Computed values

| Compound | Symmetry | Case | expt. | Theory | Remark | Result |
|---|---|---|---|---|---|---|
| Al(OMe)3 adsorbed on α-cristobalite SiO2(101) with 4.9 single silanols per nm² | - | coverage 0.61 per nm², intact | - | RPBE-D3//r2SCAN+rVV10 | the same calculation in r2SCAN+rVV10 missed its lab check; counts from the monomer, though the vapour can be largely dimers | adsorption energy (negative if bound) -1.58 eV |
| gas-phase dissociative ionization e⁻ + Mo(NtBu)2Me2 → Mo(NtBu)2Me + CH3⁺ + 2 e⁻ | - | - | - | r2SCAN-D4//ωB97X-D3(BJ) | not checked against measurements | thermochemical threshold energy at 0 K 12.98 eV |
| gas-phase dissociation Rh(acac)(C2H4)2 → Rh(acac)(C2H4) + C2H4 | - | acac: acetylacetonato | - | ωB97M-V//ωB97X-D3(BJ) | not checked against measurements | bond dissociation energy at 0 K 1.63 eV |
| amorphous Si3N4 with 4.3 NH2 and 4.3 NH per nm² | - | TiCl4 adsorbed on a full inhibitor layer of acetylacetone (enol) (bound by Hacac + NH2* → C5H7O2* + NH3; 3.4 per nm²), less one molecule per cell,, 1.16 nm² cell | - | transition-state theory on r2SCAN+rVV10 | not checked against measurements; one patch of a glass that a learned potential made; the slab has a lower form; with estimated vibrations | Arrhenius activation energy of molecular desorption (250 °C) 1.09 eV; log10 of the prefactor of molecular desorption in s⁻¹ (250 °C) 18.2; log10 of the rate constant of molecular desorption in s⁻¹ (150 °C) 5.2; log10 of the rate constant of molecular desorption in s⁻¹ (250 °C) 7.7; log10 of the rate constant of molecular desorption in s⁻¹ (350 °C) 9.4 |
| gaseous dicobalt hexacarbonyl tert-butylacetylene (CCTBA) | - | Co atom (bonded to 5 C and Co; one of 2 alike), isolated molecule | - | r2SCAN ΔSCF on r2SCAN+rVV10 geometries | its calibration, in a metal, may not carry over; less sure for a transition metal in a compound | core-level Co 2p3/2 binding energy (from the vacuum level, calibrated to one measured line) 786.85 eV |
| (103) ZrAl3 surface | I4/mmm | outer planes as cut: Al/Al/Al/Al at depths of 0.0/0.4/0.8/1.2 Å, number 1 by rising energy of 2 such terminations, which differ deeper down, axes: 4.0 × 4.0 × 17.3 Å | ZrAl3 (phase not stated): work function 3.31 eV (1400 K, approximate) | optB88-vdW//rev-vdW-DF2 | not checked against measurements | work function 4.46 eV |
| ZrIr | Cmcm | (010) top surface, current along [100], single crystal with fully diffuse surfaces | - | r2SCAN + a Boltzmann size-effect model | not checked against measurements; its bulk resistivity comes from a calculation that missed its lab check | square-wire resistivity at 295 K (5 nm wide) 14.3 μΩ cm; square-wire resistivity at 295 K (10 nm wide) 11.1 μΩ cm; square-wire resistivity at 295 K (20 nm wide) 9.32 μΩ cm |
| regular Si-O bond near the interface of HfO2/SiO2 on Si0.75Ge0.25(001) strained to Si | - | 0.5 Å into the amorphous SiO2 from interface 1, the upper (001) face of Si0.75Ge0.25 against SiO2, total charge 0, reaction: Si-O + H2O → Si-OH + H-O | - | HSE | one path at one site in one model; may include a change elsewhere in the stack; not checked against measurements | energy of the initial state relative to the neutral site alone and H2O in the gas -1.46 eV; energy of the transition state relative to the neutral site alone and H2O in the gas 1.25 eV |
| GaN(10-10), with one OH on each top Ga and one H on each top N | - | - | - | r2SCAN+rVV10 | a thin slab's edges, which may be those of its other face | valence band maximum relative to the vacuum level -6.51 eV; conduction band minimum relative to the vacuum level -3.59 eV |
| isolated neutral K–In atom pair | - | lowest electronic state found, head-on collision, by centre-of-mass energy | - | scalar-relativistic PBE0 | not checked against measurements | distance of closest approach (at 1000 eV) 0.595 Å; distance of closest approach (at 3000 eV) 0.4028 Å |
| one Cl2 molecule on free-standing single-layer graphene with one O-substituted nanopore (six C atoms of one ring removed, 6 edge C → O) | - | dissociated | - | HSE06-D3(BJ) on r2SCAN+rVV10 geometries | some fragments have no bond to the sheet; one such state, which may not be the lowest | size of the largest atomic moment that opposes the main one (in its PAW sphere) 0.20 μB; size of the largest atomic moment (in its PAW sphere) 0.20 μB |
| gas-phase reaction SiMe2(OMe)2 + H2O → SiMe(OH)(OMe)2 + CH4 | - | - | - | PBE0-D3(BJ) | - | reaction enthalpy at 298 K -105.7 kJ/mol; reaction entropy at 298 K and 1 bar -4 J/(mol K) |
| gaseous ZnMe2(PH3)⁺ | - | doublet, cation of: dimethyl(phosphine)zinc | - | ωB97X-D3(BJ) | - | Hirshfeld charge on the Zn atom 0.50 e; least positive Hirshfeld charge on one methyl ligand -0.07 e; most positive Hirshfeld charge on one methyl ligand 0.15 e; Hirshfeld charge on the phosphine ligand 0.43 e; Hirshfeld spin population on the Zn atom 0.13; lowest Hirshfeld spin population on one methyl ligand 0.18 |
| isolated neutral Ga–Mo atom pair | - | lowest electronic state found, relative to the separate atoms | - | scalar-relativistic Hartree-Fock | not checked against measurements | interaction energy (0.3 Å apart) 8283.1 eV; interaction energy (0.35 Å apart) 5584.5 eV; interaction energy (0.4 Å apart) 3862.2 eV; interaction energy (0.45 Å apart) 2766.1 eV; interaction energy (0.5 Å apart) 2045.6 eV; interaction energy (0.6 Å apart) 1084.9 eV |
| H_i defect in amorphous In-Ga-Zn oxide, cation ratio In:Ga:Zn = 2:1:1 | - | - | - | r²SCAN | a learned potential made the glass; not checked against measurements; leaves out levels buried in the valence band; some of its traps are shallow in r2SCAN, and may ionise in a larger cell | standard deviation over sites of the filled Kohn-Sham defect level (charge -1, as a hydroxyl beside two trapped electrons) 0.33 eV |
| AlN | P63mc | wurtzite structure, in compression along [10-10], other stresses relaxed | - | r²SCAN | - | stiffness of the softest long-wavelength acoustic wave (at 12% compressive strain) 32.9 GPa |